Simulation summary

When the Σ51 (117)[1-10] symmetric tilt grain boundary in bcc Mo is calculated with LAK + Landauer transport (remark: the same calculation in r2SCAN missed its lab check), the Sharvin-corrected specific resistance is 0.722 fΩ m², the average reflection probability R is 46.3 % and the area-normalized Landauer conductance is 0.6412 ×10¹⁵ S/m².
We ran PBE0-D3(BJ)//ωB97X-D3(BJ) on gaseous WSF3 (name: trifluorosulfidotungsten) (remark: not checked against measurements) and found that its IE_v is 8.94 eV, its IE_ad is 8.02 eV, its vertical electron affinity EA_v is 1.51 eV, its adiabatic electron affinity is 2.15 eV and its vertical detachment energy of the anion is 2.97 eV.